Relaxed structures from a DFT study of Y substituting for Hf at the (100) twin boundary in monoclinic HfO2

They can include metastable forms and reference structures, such as a clean host or a free molecule. Learned potentials proposed many of the starting structures, and made any amorphous part.

A periodic cell (Hf95O192Y, charge -1), relaxed in r2SCAN:
288
Lattice="10.3634 5.2949 0 0 10.5898 0 0 0 30.2967" pbc="T T T"
O 1.301 1.302 0.249
O 1.274 9.239 0.25
O 1.272 3.947 0.257
O 6.454 3.95 0.262
O 1.305 6.595 0.257
O 6.485 6.598 0.258
O 6.456 9.246 0.256
O 6.489 11.894 0.256
Hf 2.798 2.65 1.131
Hf 4.96 5.3 1.134
Hf 10.14 5.296 1.121
Hf 2.8 7.947 1.128
Hf 7.975 7.95 1.129
Hf 4.965 10.597 1.136
Hf 10.145 10.596 1.135
Hf 7.978 13.242 1.14
O 3.442 4.383 2.155
O 4.303 7.02 2.176
O 9.473 7.012 2.165
O 3.458 9.664 2.163
O 8.647 9.659 2.179
O 4.312 12.319 2.17
O 9.483 12.312 2.18
O 8.635 14.96 2.178
O 0.877 10.555 2.817
O 1.724 2.599 2.859
O 0.868 5.265 2.861
O 6.039 5.257 2.87
O 1.715 7.905 2.862
O 6.888 7.909 2.862
O 6.063 10.557 2.853
O 6.896 13.2 2.873
Hf 0.198 1.708 3.904
Hf 2.376 4.36 3.924
Hf 7.54 4.356 3.928
Hf 0.219 7.003 3.926
Hf 5.387 7.012 3.929
Hf 2.369 9.654 3.917
Hf 7.549 9.652 3.924
Hf 5.383 12.302 3.936
O 3.974 3.078 4.722
O 3.891 10.89 4.728
O 8.998 5.643 4.783
O 3.835 5.67 4.791
O 3.915 8.286 4.787
O 9.069 8.281 4.78
O 9.033 10.938 4.784
O 9.108 13.588 4.785
O 1.182 3.178 5.236
O 1.251 11.011 5.226
O 1.336 5.788 5.309
O 6.505 5.786 5.307
O 1.256 8.411 5.311
O 6.432 8.427 5.309
O 6.533 11.073 5.305
O 6.451 13.72 5.33
Y 2.772 1.765 6.178
Hf 4.951 4.431 6.181
Hf 2.809 7.075 6.178
Hf 7.987 7.063 6.179
Hf 4.97 9.724 6.191
Hf 10.136 9.72 6.173
Hf 7.989 12.37 6.183
Hf 10.147 15.013 6.168
O 4.359 6.229 7.21
O 9.518 6.185 7.212
O 3.43 8.85 7.213
O 8.631 8.825 7.219
O 4.438 11.447 7.235
O 9.517 11.489 7.215
O 8.626 14.128 7.221
O 3.461 3.638 7.272
O 0.845 4.408 7.931
O 6.046 4.408 7.937
O 6.944 7.034 7.949
O 1.747 7.05 7.941
O 0.854 9.701 7.929
O 6.051 9.656 7.954
O 6.956 12.33 7.955
O 1.715 1.776 8.07
Hf 0.21 0.869 8.986
Hf 2.371 3.527 8.975
Hf 0.221 6.164 8.962
Hf 5.404 6.165 8.965
Hf 2.373 8.818 8.965
Hf 7.568 8.802 8.975
Hf 5.41 11.446 8.967
Hf 7.555 14.104 8.966
O 3.931 7.46 9.841
O 3.845 10.102 9.847
O 9.034 10.099 9.845
O 9.12 12.744 9.849
O 3.939 2.163 9.857
O 3.855 4.819 9.864
O 9.018 4.792 9.857
O 9.111 7.448 9.854
O 6.515 4.943 10.373
O 1.335 4.95 10.366
O 1.263 7.593 10.366
O 6.441 7.584 10.371
O 1.332 10.233 10.369
O 6.528 10.226 10.38
O 6.451 12.889 10.374
O 1.253 2.302 10.45
Hf 4.97 3.583 11.225
Hf 2.814 6.233 11.223
Hf 7.986 6.224 11.229
Hf 4.969 8.88 11.222
Hf 10.151 8.877 11.236
Hf 2.804 11.534 11.221
Hf 7.993 11.524 11.223
Hf 10.15 14.167 11.226
O 3.468 2.687 12.293
O 4.314 5.335 12.291
O 9.5 5.335 12.283
O 3.462 7.983 12.281
O 8.639 7.981 12.284
O 4.317 10.63 12.28
O 9.498 10.634 12.287
O 8.644 13.276 12.284
O 1.731 0.917 12.984
O 0.869 3.574 12.988
O 6.057 3.572 12.976
O 1.722 6.219 12.972
O 6.904 6.216 12.977
O 0.872 8.864 12.975
O 6.051 8.863 12.974
O 6.905 11.512 12.973
Hf 2.381 2.643 14.018
Hf 0.216 5.294 14.02
Hf 5.396 5.29 14.019
Hf 2.38 7.939 14.015
Hf 7.56 7.939 14.018
Hf 0.217 10.587 14.016
Hf 5.395 10.586 14.012
Hf 7.561 13.233 14.017
O 3.872 3.995 14.891
O 3.903 6.643 14.889
O 9.085 6.643 14.887
O 3.871 9.29 14.887
O 9.053 9.292 14.888
O 3.904 11.937 14.89
O 9.085 11.939 14.89
O 9.054 14.586 14.888
O 1.312 1.35 15.432
O 1.281 3.999 15.435
O 6.463 3.996 15.43
O 1.313 6.646 15.427
O 6.494 6.645 15.429
O 1.281 9.292 15.428
O 6.462 9.292 15.427
O 6.493 11.939 15.427
Hf 4.97 2.644 16.281
Hf 2.804 5.293 16.282
Hf 7.987 5.293 16.28
Hf 4.969 7.941 16.28
Hf 10.151 7.941 16.28
Hf 2.804 10.588 16.28
Hf 7.985 10.588 16.28
Hf 10.151 13.236 16.28
O 3.468 3.576 17.343
O 4.306 6.223 17.341
O 9.487 6.224 17.341
O 3.467 8.87 17.341
O 8.648 8.871 17.341
O 4.305 11.518 17.342
O 9.488 11.518 17.341
O 8.65 14.166 17.341
O 0.864 2.69 18.031
O 1.727 5.338 18.031
O 6.908 5.337 18.03
O 0.865 7.984 18.03
O 6.046 7.984 18.03
O 1.726 10.632 18.03
O 6.907 10.632 18.03
O 6.048 13.278 18.03
Hf 0.216 0.937 19.072
Hf 2.373 3.584 19.072
Hf 0.216 6.232 19.072
Hf 5.398 6.232 19.072
Hf 2.373 8.879 19.072
Hf 7.555 8.879 19.072
Hf 5.398 11.526 19.073
Hf 7.555 14.174 19.072
O 3.845 2.299 19.942
O 3.926 4.946 19.943
O 9.107 4.946 19.942
O 3.845 7.593 19.942
O 9.026 7.593 19.942
O 3.925 10.241 19.942
O 9.107 10.241 19.942
O 9.027 12.889 19.942
O 1.333 2.158 20.464
O 1.255 4.805 20.464
O 6.437 4.805 20.463
O 1.333 7.453 20.464
O 6.515 7.453 20.464
O 1.255 10.1 20.463
O 6.436 10.1 20.463
O 6.515 12.748 20.464
Hf 4.963 3.519 21.329
Hf 2.806 6.167 21.329
Hf 7.988 6.167 21.329
Hf 4.962 8.814 21.329
Hf 10.144 8.814 21.329
Hf 2.806 11.461 21.329
Hf 7.988 11.461 21.329
Hf 10.144 14.109 21.329
O 3.45 4.411 22.369
O 8.631 4.411 22.369
O 4.318 7.058 22.369
O 9.5 7.058 22.369
O 3.45 9.705 22.369
O 8.631 9.706 22.369
O 4.318 12.353 22.369
O 9.5 12.353 22.369
O 1.726 0.886 23.073
O 0.859 3.533 23.073
O 6.041 3.533 23.073
O 1.726 6.18 23.073
O 6.908 6.18 23.073
O 0.859 8.828 23.073
O 6.041 8.827 23.073
O 6.908 11.475 23.073
Hf 0.214 1.777 24.116
Hf 2.37 4.425 24.116
Hf 7.552 4.425 24.116
Hf 0.214 7.072 24.116
Hf 5.396 7.072 24.116
Hf 2.37 9.72 24.116
Hf 7.552 9.72 24.116
Hf 5.396 12.367 24.116
O 3.844 3.139 24.978
O 3.921 5.787 24.979
O 9.102 5.787 24.979
O 3.844 8.434 24.978
O 9.026 8.434 24.977
O 3.922 11.081 24.977
O 9.103 11.081 24.978
O 9.026 13.729 24.977
O 1.333 2.998 25.499
O 1.25 5.645 25.499
O 6.432 5.645 25.499
O 1.333 8.293 25.5
O 6.514 8.293 25.5
O 1.25 10.94 25.499
O 6.433 10.94 25.499
O 6.514 13.588 25.5
Hf 2.804 1.712 26.373
Hf 4.96 4.359 26.374
Hf 2.804 7.007 26.374
Hf 7.985 7.007 26.373
Hf 4.961 9.655 26.372
Hf 10.142 9.655 26.373
Hf 7.985 12.302 26.373
Hf 10.141 14.95 26.373
O 4.314 2.606 27.411
O 3.451 5.254 27.412
O 8.631 5.254 27.412
O 4.312 7.902 27.412
O 9.493 7.903 27.411
O 3.45 10.549 27.41
O 8.634 10.55 27.413
O 9.494 13.197 27.411
O 1.708 1.72 28.098
O 0.872 4.368 28.101
O 6.054 4.367 28.102
O 1.709 7.014 28.101
O 6.888 7.014 28.1
O 0.871 9.663 28.1
O 6.055 9.662 28.1
O 6.891 12.31 28.1
Hf 0.207 2.651 29.164
Hf 2.372 5.297 29.166
Hf 7.552 5.299 29.165
Hf 0.207 7.944 29.164
Hf 5.388 7.947 29.164
Hf 2.373 10.593 29.163
Hf 7.555 10.596 29.165
Hf 5.389 13.241 29.166
O 3.866 3.946 30.008
O 3.896 6.594 30.015
O 9.073 6.597 30.006
O 3.866 9.24 30.009
O 9.046 9.243 30.016
O 3.896 11.888 30.014
O 9.078 11.889 30.019
O 9.043 14.534 30.015

A periodic cell (Hf95O192Y, charge -1), relaxed in r2SCAN:
288
Lattice="10.3634 5.2949 0 0 10.5898 0 0 0 30.2967" pbc="T T T"
O 6.468 3.949 0.249
O 6.495 11.886 0.25
O 1.313 1.304 0.256
O 1.281 3.952 0.256
O 1.316 6.598 0.262
O 6.497 6.595 0.257
O 1.284 9.245 0.258
O 6.464 9.242 0.257
Hf 2.804 2.655 1.136
Hf 4.971 5.297 1.131
Hf 10.158 5.302 1.129
Hf 2.81 7.947 1.134
Hf 7.987 7.948 1.135
Hf 4.97 10.595 1.128
Hf 10.155 10.595 1.14
Hf 7.992 13.238 1.121
O 3.458 4.377 2.17
O 4.327 7.03 2.155
O 9.486 7.011 2.179
O 3.466 9.668 2.176
O 8.65 9.664 2.18
O 4.311 12.311 2.163
O 9.498 12.312 2.178
O 8.66 14.954 2.165
O 6.892 13.202 2.817
O 1.707 2.615 2.853
O 6.046 5.247 2.859
O 0.874 5.257 2.874
O 1.731 7.905 2.87
O 6.901 7.912 2.861
O 0.881 10.556 2.862
O 6.054 10.553 2.862
Hf 0.221 1.71 3.924
Hf 2.387 4.36 3.936
Hf 7.571 4.355 3.904
Hf 0.23 7.003 3.928
Hf 5.393 7.008 3.924
Hf 2.382 9.659 3.929
Hf 7.55 9.65 3.926
Hf 5.401 12.301 3.917
O 3.879 2.948 4.728
O 3.795 5.726 4.722
O 9.064 5.633 4.78
O 3.934 8.317 4.791
O 9.1 8.291 4.784
O 3.854 10.933 4.787
O 9.024 10.941 4.785
O 9.135 13.585 4.783
O 6.588 5.825 5.236
O 6.519 13.658 5.226
O 1.236 3.131 5.305
O 1.319 5.777 5.33
O 1.265 8.433 5.307
O 6.434 8.435 5.309
O 1.338 11.074 5.309
O 6.514 11.059 5.311
Hf 2.8 1.782 6.191
Y 4.997 4.412 6.178
Hf 2.818 7.078 6.181
Hf 7.997 7.072 6.173
Hf 4.96 9.722 6.178
Hf 10.144 9.722 6.183
Hf 7.986 12.366 6.168
Hf 10.146 15.005 6.179
O 3.332 3.505 7.235
O 9.502 6.178 7.219
O 8.616 8.841 7.215
O 3.411 8.876 7.21
O 4.339 11.497 7.213
O 9.507 11.48 7.221
O 8.615 14.127 7.212
O 4.309 6.285 7.272
O 1.724 7.056 7.937
O 6.925 7.056 7.931
O 0.826 9.681 7.949
O 6.023 9.698 7.941
O 6.915 12.349 7.929
O 1.719 1.714 7.954
O 0.814 4.388 7.955
O 6.054 4.424 8.07
Hf 0.202 0.859 8.975
Hf 2.36 3.504 8.967
Hf 0.215 6.162 8.966
Hf 5.398 6.175 8.975
Hf 2.366 8.813 8.965
Hf 7.548 8.812 8.962
Hf 5.397 11.466 8.965
Hf 7.56 14.106 8.986
O 3.924 2.159 9.847
O 9.099 7.452 9.845
O 3.838 10.107 9.841
O 9.013 10.096 9.849
O 3.83 4.811 9.857
O 9.022 4.8 9.854
O 3.914 7.466 9.864
O 9.115 12.735 9.857
O 1.242 2.284 10.38
O 1.319 4.946 10.374
O 1.255 7.59 10.373
O 6.434 7.598 10.366
O 1.329 10.231 10.371
O 6.506 10.241 10.366
O 6.438 12.881 10.369
O 6.517 4.949 10.45
Hf 4.966 3.592 11.221
Hf 2.8 6.23 11.225
Hf 7.982 6.229 11.236
Hf 4.956 8.881 11.223
Hf 10.14 8.877 11.223
Hf 2.801 11.527 11.222
Hf 7.984 11.52 11.226
Hf 10.147 14.166 11.229
O 3.453 2.688 12.28
O 4.302 5.335 12.293
O 9.495 5.334 12.284
O 3.456 7.983 12.291
O 8.635 7.987 12.287
O 4.307 10.63 12.281
O 9.489 10.629 12.285
O 8.633 13.277 12.283
O 1.718 0.921 12.974
O 0.865 3.57 12.973
O 6.039 3.564 12.984
O 1.713 6.22 12.976
O 6.9 6.221 12.988
O 0.865 8.864 12.977
O 6.047 8.867 12.972
O 6.897 11.511 12.974
Hf 2.375 2.644 14.012
Hf 0.209 5.291 14.017
Hf 5.389 5.291 14.018
Hf 2.374 7.938 14.019
Hf 7.554 7.942 14.02
Hf 0.21 10.587 14.018
Hf 5.39 10.586 14.015
Hf 7.553 13.234 14.016
O 3.865 3.994 14.89
O 3.897 6.642 14.891
O 9.081 6.644 14.888
O 3.867 9.29 14.889
O 9.049 9.291 14.89
O 3.898 11.938 14.887
O 9.079 11.938 14.888
O 9.048 14.586 14.887
O 1.308 1.35 15.427
O 1.276 3.997 15.427
O 6.458 3.998 15.432
O 1.306 6.643 15.43
O 6.489 6.646 15.435
O 1.276 9.292 15.429
O 6.457 9.293 15.428
O 6.489 11.939 15.428
Hf 4.965 2.645 16.28
Hf 2.8 5.292 16.281
Hf 7.982 5.294 16.28
Hf 4.965 7.94 16.282
Hf 10.148 7.941 16.28
Hf 2.801 10.588 16.28
Hf 7.982 10.588 16.28
Hf 10.146 13.235 16.28
O 3.464 3.576 17.342
O 4.301 6.223 17.343
O 9.485 6.223 17.341
O 3.463 8.871 17.341
O 8.646 8.87 17.341
O 4.303 11.518 17.341
O 9.483 11.518 17.341
O 8.646 14.166 17.341
O 0.863 2.689 18.03
O 1.722 5.336 18.03
O 6.906 5.338 18.031
O 0.862 7.984 18.03
O 6.043 7.986 18.032
O 1.723 10.632 18.03
O 6.905 10.632 18.03
O 6.044 13.279 18.03
Hf 0.215 0.937 19.072
Hf 2.371 3.584 19.073
Hf 0.214 6.232 19.072
Hf 5.396 6.232 19.072
Hf 2.371 8.879 19.072
Hf 7.553 8.879 19.072
Hf 5.396 11.527 19.072
Hf 7.553 14.174 19.072
O 3.844 2.299 19.942
O 3.925 4.946 19.942
O 9.107 4.946 19.942
O 3.844 7.594 19.943
O 9.026 7.594 19.942
O 3.925 10.241 19.942
O 9.107 10.241 19.942
O 9.026 12.889 19.942
O 1.333 2.157 20.463
O 1.254 4.805 20.464
O 6.436 4.805 20.464
O 1.333 7.452 20.463
O 6.515 7.452 20.464
O 1.255 10.1 20.464
O 6.436 10.1 20.464
O 6.515 12.747 20.463
Hf 4.963 3.519 21.329
Hf 2.807 6.167 21.329
Hf 7.989 6.167 21.329
Hf 4.963 8.814 21.329
Hf 10.145 8.814 21.329
Hf 2.807 11.461 21.329
Hf 7.989 11.462 21.329
Hf 10.145 14.109 21.329
O 3.451 4.411 22.369
O 8.633 4.411 22.369
O 4.32 7.058 22.369
O 9.502 7.058 22.369
O 3.451 9.706 22.369
O 8.633 9.706 22.369
O 4.32 12.353 22.369
O 9.502 12.353 22.369
O 1.729 0.885 23.073
O 0.862 3.533 23.073
O 6.043 3.533 23.073
O 1.728 6.18 23.073
O 6.91 6.18 23.073
O 0.862 8.828 23.073
O 6.043 8.828 23.073
O 6.91 11.475 23.073
Hf 0.217 1.777 24.116
Hf 2.374 4.425 24.116
Hf 7.556 4.425 24.116
Hf 0.217 7.072 24.116
Hf 5.399 7.072 24.116
Hf 2.374 9.719 24.116
Hf 7.555 9.72 24.116
Hf 5.399 12.367 24.116
O 3.848 3.139 24.977
O 3.925 5.787 24.978
O 9.107 5.786 24.977
O 3.849 8.434 24.979
O 9.03 8.434 24.978
O 3.925 11.081 24.978
O 9.107 11.081 24.977
O 9.03 13.729 24.979
O 1.337 2.998 25.499
O 1.255 5.645 25.5
O 6.437 5.646 25.499
O 1.338 8.292 25.499
O 6.519 8.293 25.499
O 1.255 10.94 25.5
O 6.437 10.94 25.5
O 6.519 13.588 25.499
Hf 2.809 1.712 26.372
Hf 4.965 4.36 26.373
Hf 2.809 7.007 26.374
Hf 7.991 7.007 26.373
Hf 4.966 9.654 26.374
Hf 10.148 9.655 26.373
Hf 7.991 12.303 26.373
Hf 10.148 14.949 26.373
O 4.319 2.606 27.41
O 3.456 5.253 27.411
O 8.64 5.255 27.411
O 4.319 7.902 27.412
O 9.499 7.903 27.413
O 3.457 10.549 27.412
O 8.639 10.549 27.411
O 9.502 13.196 27.412
O 1.714 1.72 28.1
O 0.879 4.368 28.1
O 6.061 4.368 28.098
O 1.716 7.014 28.102
O 6.897 7.015 28.101
O 0.881 9.662 28.1
O 6.061 9.662 28.101
O 6.899 12.31 28.1
Hf 0.215 2.653 29.165
Hf 2.38 5.299 29.166
Hf 7.562 5.298 29.164
Hf 0.217 7.946 29.165
Hf 5.397 7.944 29.166
Hf 2.381 10.595 29.164
Hf 7.562 10.591 29.164
Hf 5.397 13.24 29.163
O 3.874 3.946 30.014
O 3.904 6.593 30.008
O 9.087 6.595 30.016
O 3.873 9.242 30.015
O 9.055 9.242 30.019
O 3.904 11.888 30.009
O 9.09 11.886 30.015
O 9.059 14.54 30.006

A periodic cell (Hf95O192Y, charge -1), relaxed in r2SCAN:
288
Lattice="10.3634 5.2949 0 0 10.5898 0 0 0 30.2967" pbc="T T T"
O 1.306 1.301 0.258
O 1.274 3.949 0.258
O 6.457 3.947 0.262
O 1.307 6.595 0.262
O 6.489 6.595 0.261
O 1.276 9.243 0.26
O 6.457 9.242 0.259
O 6.49 11.889 0.26
Hf 2.798 2.652 1.13
Hf 4.962 5.299 1.133
Hf 10.146 5.3 1.129
Hf 2.799 7.947 1.134
Hf 7.981 7.947 1.132
Hf 4.963 10.591 1.129
Hf 10.147 10.594 1.136
Hf 7.982 13.241 1.131
O 3.447 4.379 2.165
O 4.306 7.022 2.174
O 9.485 7.019 2.173
O 3.456 9.666 2.176
O 8.637 9.668 2.175
O 4.309 12.312 2.161
O 9.491 12.318 2.174
O 8.638 14.965 2.171
O 1.711 2.608 2.856
O 0.862 5.255 2.869
O 6.042 5.256 2.866
O 1.716 7.903 2.868
O 6.898 7.904 2.864
O 6.044 10.546 2.862
O 0.865 10.55 2.857
O 6.904 13.199 2.864
Hf 0.209 1.713 3.924
Hf 2.375 4.351 3.927
Hf 7.556 4.367 3.919
Hf 0.21 7.006 3.927
Hf 5.393 7.013 3.923
Hf 2.365 9.652 3.925
Hf 7.549 9.656 3.926
Hf 5.391 12.304 3.913
O 3.926 2.994 4.698
O 9.027 5.648 4.776
O 3.847 5.652 4.779
O 3.915 8.292 4.783
O 9.091 8.292 4.774
O 3.843 10.935 4.783
O 9.014 10.954 4.769
O 9.102 13.597 4.778
O 1.24 3.132 5.292
O 1.334 5.784 5.302
O 6.524 5.798 5.292
O 1.248 8.426 5.307
O 6.422 8.437 5.3
O 1.324 11.067 5.285
O 6.508 11.082 5.304
O 6.431 13.733 5.295
Hf 2.808 1.768 6.173
Hf 4.969 4.427 6.163
Hf 2.806 7.067 6.184
Hf 7.987 7.076 6.183
Hf 4.957 9.722 6.187
Hf 10.132 9.734 6.182
Hf 7.974 12.379 6.174
Hf 10.138 15.015 6.184
O 3.463 3.519 7.079
O 4.324 6.184 7.22
O 9.496 6.183 7.212
O 3.432 8.835 7.208
O 8.586 8.851 7.193
O 4.334 11.477 7.218
O 9.491 11.524 7.195
O 8.598 14.147 7.2
O 1.718 1.658 7.877
O 0.741 4.439 7.914
O 6.024 4.406 7.936
O 1.748 7.036 7.936
O 6.916 7.053 7.927
O 0.82 9.657 7.939
O 6.025 9.692 7.934
O 6.912 12.355 7.929
Hf 0.228 0.865 8.968
Y 2.406 3.531 8.97
Hf 0.209 6.162 8.958
Hf 5.395 6.167 8.981
Hf 2.369 8.811 8.971
Hf 7.553 8.811 8.966
Hf 5.406 11.46 8.976
Hf 7.555 14.117 8.969
O 9.037 4.805 9.842
O 3.923 7.474 9.838
O 9.091 7.461 9.819
O 3.843 10.098 9.839
O 9.009 10.107 9.844
O 9.11 12.754 9.84
O 3.997 2.118 9.912
O 3.928 4.875 9.923
O 1.204 2.218 10.427
O 6.544 4.947 10.366
O 1.288 4.995 10.42
O 1.264 7.6 10.362
O 6.434 7.592 10.364
O 1.344 10.216 10.358
O 6.509 10.242 10.365
O 6.473 12.9 10.369
Hf 4.981 3.588 11.245
Hf 2.81 6.232 11.232
Hf 8.003 6.235 11.221
Hf 4.96 8.883 11.222
Hf 10.16 8.878 11.213
Hf 2.802 11.525 11.225
Hf 7.993 11.528 11.225
Hf 10.155 14.169 11.219
O 3.455 2.696 12.29
O 4.301 5.33 12.332
O 9.504 5.333 12.278
O 3.464 7.98 12.286
O 8.646 7.981 12.275
O 4.311 10.62 12.288
O 9.479 10.623 12.296
O 8.654 13.271 12.287
O 1.737 0.913 12.993
O 0.867 3.567 12.979
O 6.069 3.579 12.984
O 1.72 6.222 12.986
O 6.907 6.221 12.971
O 0.876 8.865 12.973
O 6.059 8.868 12.969
O 6.895 11.522 12.969
Hf 2.38 2.646 14.018
Hf 0.213 5.288 14.012
Hf 5.402 5.295 14.027
Hf 2.379 7.938 14.021
Hf 7.564 7.938 14.008
Hf 0.219 10.585 14.015
Hf 5.397 10.585 14.014
Hf 7.567 13.23 14.02
O 3.877 3.994 14.9
O 3.904 6.646 14.899
O 9.089 6.64 14.887
O 3.874 9.291 14.892
O 9.054 9.286 14.892
O 3.906 11.938 14.892
O 9.086 11.934 14.893
O 9.057 14.583 14.89
O 1.313 1.35 15.437
O 1.283 3.997 15.432
O 6.469 3.993 15.439
O 1.313 6.645 15.436
O 6.499 6.647 15.431
O 1.283 9.291 15.43
O 6.464 9.291 15.427
O 6.497 11.938 15.43
Hf 4.972 2.645 16.282
Hf 2.806 5.293 16.282
Hf 7.99 5.292 16.28
Hf 4.972 7.942 16.281
Hf 10.153 7.939 16.279
Hf 2.806 10.589 16.279
Hf 7.987 10.585 16.28
Hf 10.154 13.233 16.281
O 3.471 3.575 17.348
O 4.308 6.223 17.346
O 9.488 6.224 17.344
O 3.47 8.871 17.344
O 8.652 8.87 17.345
O 4.306 11.518 17.345
O 9.487 11.518 17.346
O 8.654 14.166 17.345
O 0.865 2.69 18.034
O 1.728 5.337 18.035
O 6.911 5.337 18.033
O 0.866 7.984 18.034
O 6.048 7.984 18.034
O 1.728 10.631 18.033
O 6.909 10.63 18.032
O 6.049 13.278 18.035
Hf 0.219 0.936 19.072
Hf 2.375 3.583 19.073
Hf 0.218 6.231 19.073
Hf 5.401 6.23 19.073
Hf 2.375 8.879 19.072
Hf 7.557 8.878 19.072
Hf 5.4 11.525 19.073
Hf 7.557 14.174 19.072
O 3.846 2.297 19.946
O 3.929 4.945 19.947
O 9.111 4.946 19.946
O 3.846 7.593 19.945
O 9.028 7.593 19.946
O 3.928 10.24 19.946
O 9.11 10.241 19.946
O 9.028 12.888 19.946
O 1.334 2.157 20.468
O 1.257 4.804 20.468
O 6.44 4.804 20.467
O 1.335 7.452 20.468
O 6.516 7.452 20.468
O 1.258 10.099 20.467
O 6.439 10.099 20.467
O 6.516 12.746 20.468
Hf 4.965 3.518 21.329
Hf 2.808 6.166 21.329
Hf 7.99 6.166 21.329
Hf 4.965 8.813 21.329
Hf 10.146 8.813 21.329
Hf 2.808 11.461 21.33
Hf 7.99 11.461 21.33
Hf 10.147 14.108 21.329
O 3.453 4.41 22.373
O 4.319 7.058 22.373
O 9.501 7.058 22.373
O 3.453 9.705 22.373
O 8.634 9.705 22.373
O 4.319 12.353 22.373
O 9.501 12.353 22.373
O 8.634 15 22.373
O 1.729 0.885 23.076
O 0.86 3.532 23.076
O 6.042 3.532 23.076
O 1.729 6.18 23.076
O 6.911 6.18 23.076
O 0.861 8.827 23.076
O 6.042 8.827 23.076
O 6.911 11.475 23.077
Hf 0.216 1.776 24.116
Hf 2.372 4.424 24.116
Hf 7.554 4.424 24.116
Hf 0.216 7.072 24.116
Hf 5.398 7.071 24.116
Hf 2.373 9.719 24.116
Hf 7.554 9.719 24.116
Hf 5.398 12.366 24.117
O 3.845 3.138 24.981
O 3.924 5.786 24.982
O 9.105 5.786 24.982
O 3.845 8.433 24.982
O 9.027 8.433 24.981
O 3.924 11.081 24.982
O 9.105 11.081 24.982
O 9.027 13.728 24.982
O 1.334 2.997 25.503
O 1.253 5.645 25.503
O 6.435 5.644 25.503
O 1.334 8.292 25.504
O 6.516 8.292 25.504
O 1.253 10.939 25.503
O 6.435 10.939 25.503
O 6.516 13.587 25.504
Hf 2.805 1.712 26.373
Hf 4.962 4.359 26.374
Hf 2.805 7.006 26.374
Hf 7.987 7.006 26.374
Hf 4.962 9.654 26.373
Hf 10.144 9.654 26.373
Hf 7.987 12.301 26.374
Hf 10.144 14.949 26.373
O 4.315 2.606 27.414
O 3.453 5.254 27.416
O 8.634 5.254 27.416
O 4.314 7.901 27.416
O 9.495 7.902 27.415
O 3.452 10.547 27.414
O 8.635 10.549 27.416
O 9.496 13.196 27.415
O 1.71 1.72 28.103
O 0.873 4.368 28.103
O 6.055 4.367 28.105
O 1.712 7.015 28.105
O 6.893 7.014 28.104
O 0.872 9.662 28.104
O 6.054 9.662 28.105
O 6.894 12.31 28.105
Hf 0.209 2.651 29.164
Hf 2.374 5.298 29.166
Hf 7.555 5.298 29.165
Hf 0.21 7.945 29.166
Hf 5.391 7.945 29.165
Hf 2.374 10.593 29.163
Hf 7.557 10.593 29.165
Hf 5.391 13.239 29.165
O 3.867 3.945 30.014
O 3.897 6.594 30.018
O 9.079 6.595 30.015
O 3.866 9.24 30.018
O 9.049 9.241 30.018
O 3.898 11.887 30.01
O 9.08 11.889 30.018
O 9.049 14.536 30.016
